Computed values

r2SCAN gives NaNiO2 (Pmmn) a density of 4.81 g/cm^3, an E_compound − E_competing phases of 8 meV atom⁻¹ and an atomisation energy per atom of 4.25 eV per atom. Measurements on NaNiO2 (monoclinic low-temperature form, C2/m) find a density of 4.72 g/cm³.

r2SCAN predicts that Cu1 Ge1 Li1 (Fmmm, orthorhombic) has an enthalpy of formation of -0.2 eV per atom.

r2SCAN+U predicts that Fe3 O5 (P-1, triclinic) has an enthalpy of formation of -1.5 eV per atom.

r2SCAN gives Hf2 N3 V1 (C2/m, monoclinic) an enthalpy of formation of -1.7 eV per atom.